crystal  space group  system  measured  theory  remark  result
alpha-quartz SiO2  P3221  Mg on Si's site next to interstitial Li  -  DFT (r2SCAN)  the host may rearrange around Mg_Si–Li_i(+2)  transition level above valence band (+2/+1) -0.57 eV
BaMg2Sb2  P-3m1, #164  V_Sb  -  hybrid DFT (HSE06)  further charges may be stable  transition level above valence band (+2/+1) 0.24 eV; transition level below conduction band (+2/+1) 1.13 eV; transition level above valence band (+1/0) 1.34 eV; transition level below conduction band (+1/0) 0.02 eV
TaI2Cl2  Immm, #71  O_Cl  -  r²SCAN+rVV10 with HSE06 band edges  -  transition level above valence band (+1/0) 0.54 eV; transition level below conduction band (+1/0) 1.46 eV; transition level above valence band (0/-1) 1.17 eV; transition level below conduction band (0/-1) 0.83 eV
ordered Cd0.25Zn0.75Te  P-43m, #215  V_Te  -  hybrid DFT (HSE06)  -  transition level above valence band (+2/0) 0.91 eV; transition level below conduction band (+2/0) 1.13 eV; transition level above valence band (0/-2) 1.70 eV; transition level below conduction band (0/-2) 0.34 eV
PbAs2O6  P-31m, #162  V_O  -  hybrid DFT (HSE06)  further charges may be stable  transition level above valence band (+2/0) 2.23 eV; transition level below conduction band (+2/0) 1.63 eV; transition level above valence band (0/-2) 2.50 eV; transition level below conduction band (0/-2) 1.36 eV
Ba3P6O6N8  P-3, #147  V_O  -  DD-RSH-CAM  -  transition level above valence band (+2/+1) 1.42 eV; transition level below conduction band (+2/+1) 6.02 eV; transition level above valence band (+1/0) 1.94 eV; transition level below conduction band (+1/0) 5.49 eV
6H-SiC  P63mc  As on Si's site, site 2b at 1/3 2/3 0.83  SiC (4H, P63mc): defect level below the conduction band = 0.127 eV (for As, donor, cubic site), defect level below the conduction band = 67 meV (for As, donor, hexagonal site, Hall effect)  hybrid DFT (HSE06)  further charges may be stable  transition level above valence band (+1/0) 2.83 eV; transition level below conduction band (+1/0) 0.08 eV
LaTmO3  Pnma  La on Tm's site  -  DD-RSH-CAM  4f levels left out  transition level above valence band (0/-1) 6.29 eV; transition level below conduction band (0/-1) 1.46 eV; transition level above valence band (-1/-2) 6.47 eV; transition level below conduction band (-1/-2) 1.27 eV; transition level above valence band (-2/-3) 6.54 eV; transition level below conduction band (-2/-3) 1.21 eV
ordered InAs0.25P0.75  P-43m, #215  S_P  -  hybrid DFT (HSE06)  further charges may be stable  transition level above valence band (+1/0) 1.14 eV; transition level below conduction band (+1/0) 0.00 eV
Bi3Ga5O12  Ia-3d, #230  Bi_Ga, Wyckoff position 16a (0, 0, 0)  -  hybrid DFT (HSE06)  further charges may be stable  transition level above valence band (+2/0) 1.45 eV; transition level below conduction band (+2/0) 2.96 eV
PtTeSe4  C2/m, #12  Pm_Pt  -  hybrid DFT (HSE06)  4f levels left out  transition level above valence band (0/-1) 0.00 eV; transition level below conduction band (0/-1) 0.43 eV
pyrite-type RuS2  -  P_S  -  r²SCAN with HSE06 band edges  further charges may be stable  transition level above valence band (0/-1) 0.06 eV; transition level below conduction band (0/-1) 1.68 eV
SbAsTeSe2  R3m, #160  V_Se, Wyckoff position 3a (0, 0, 0.39)  -  r²SCAN+rVV10 with HSE06 band edges  further charges may be stable  transition level above valence band (+2/0) 0.39 eV; transition level below conduction band (+2/0) 0.10 eV
AgZn3GaS5  P1, #1  V_Ga, Wyckoff position 1a (0.01, 0.19, 0.6)  -  r²SCAN with HSE06 band edges  further charges may be stable  transition level above valence band (+2/+1) 0.15 eV; transition level below conduction band (+2/+1) 2.70 eV; transition level above valence band (+1/-1) 0.91 eV; transition level below conduction band (+1/-1) 1.94 eV; transition level above valence band (-2/-3) 1.83 eV; transition level below conduction band (-2/-3) 1.03 eV
Al2(CN2)3  R-3c, #167  N_i  -  hybrid DFT (HSE06)  -  transition level above valence band (+1/0) 0.79 eV; transition level below conduction band (+1/0) 3.38 eV; transition level above valence band (0/-1) 2.36 eV; transition level below conduction band (0/-1) 1.82 eV; transition level above valence band (-1/-3) 3.23 eV; transition level below conduction band (-1/-3) 0.94 eV
ZnRh2O4  Fd-3m  F on O's site  -  hybrid DFT (HSE06)  -  transition level above valence band (+1/0) 2.26 eV; transition level below conduction band (+1/0) 0.65 eV; transition level above valence band (0/-1) 2.76 eV; transition level below conduction band (0/-1) 0.15 eV
Cu2BeSiS4  I-42m, #121  F_S  -  r²SCAN with HSE06 band edges  -  transition level above valence band (+1/-1) 1.03 eV; transition level below conduction band (+1/-1) 1.68 eV
KTaS5  P2_1/c, #14  F_S, on the 4e position, fractional coordinates 0.45, 0.08, 0.05  -  r²SCAN with HSE06 band edges  -  transition level above valence band (+1/0) 1.26 eV; transition level below conduction band (+1/0) 1.16 eV; transition level above valence band (0/-1) 1.38 eV; transition level below conduction band (0/-1) 1.04 eV
In3AsP2  Cc, #9  V_P, Wyckoff position 4a (0.38, 0.42, 0.13)  -  r²SCAN+rVV10 with HSE06 band edges  further charges may be stable  transition level above valence band (+1/-1) 0.73 eV; transition level below conduction band (+1/-1) 0.33 eV
AlN  -  Ge_Al  -  PBE0  -  transition level above valence band (+1/-1) 5.15 eV
ordered CdSe0.5S0.5  P3m1, #156  Se_Cd, on the 1b lattice site, (x, y, z) = (1/3, 2/3, 0.48)  -  DD-RSH-CAM  further charges may be stable  transition level above valence band (+2/+1) 0.54 eV; transition level below conduction band (+2/+1) 1.72 eV; transition level above valence band (+1/0) 0.92 eV; transition level below conduction band (+1/0) 1.34 eV; transition level above valence band (0/-2) 1.96 eV; transition level below conduction band (0/-2) 0.30 eV
monoclinic ZrO2  P2_1/c, #14  V_O-Ge_Zr pair  -  PBE0  -  transition level above valence band (+2/0) 3.44 eV; transition level above valence band (0/-1) 4.56 eV; transition level above valence band (-1/-2) 4.97 eV
monoclinic HfO2  -  Ta_Hf-Sn_Hf pair  -  DFT (r2SCAN)  some electrons of Sn_Hf–Ta_Hf(-2) may be the host's own  transition level above valence band (-1/-2) 4.28 eV
Ba2MgGa2P4  C2/m, #12  V_P, Wyckoff position 4i (0.48, 0, 0.23)  -  hybrid DFT (HSE06)  -  transition level above valence band (+3/+1) 0.32 eV; transition level below conduction band (+3/+1) 0.59 eV